At the ωB97X-D3(BJ) level, the transition state for gas-phase ligand exchange between RhF6 and AlCl3 to give RhClF5 and AlCl2F (quartet path, step 1 of 2) shows a magnitude of the imaginary frequency of 32 cm-1, a F-Al distance (shorter additional bond between the two reactants) of 1.78 Å, a F-Al Mayer bond order (shorter additional bond between the two reactants) of 0.69, a F-Al distance (longer additional bond between the two reactants) of 1.80 Å, a F-Al Mayer bond order (longer additional bond between the two reactants) of 0.67 and a total Hirshfeld charge on the first reactant's atoms of -0.52 e.
At the r²SCAN with HSE06 band edges level, interstitial Fe in MgO (space group Fm-3m) (remark: a lower state may be missing; such peaks were too low in GaN) shows an emission peak if radiative (hole capture at charge +1) of 1.90 eV.
According to DFT-PBEsol, the fcc-Rh(111)/bcc-W(110) (4 ML)/fcc-Rh(111) junction (stack listed bottom to top, 6:5:6 surface unit cells, maximum strain 2.6%, twist between close-packed rows of successive crystals 19° then 19°, leads twinned) (remark: the same calculation in r2SCAN missed its lab check; an idealized interface) has a work of adhesion (between the W and the upper Rh) of 5.50 J/m².
At the ωB97M-V//ωB97X-D3(BJ) level, the reactant complex of the gas-phase reaction HfCp2Cl2 + SiF(OH)(OSiH3)2 → Hf(OSiF(OSiH3)2)CpCl2 + CpH (singlet; second reactant: a molecular model of a silanol beside a fluoride; surface modeled: silica) (remark: not checked against measurements) shows an enthalpy at 298 K relative to the separated reactants of -43.7 kJ/mol.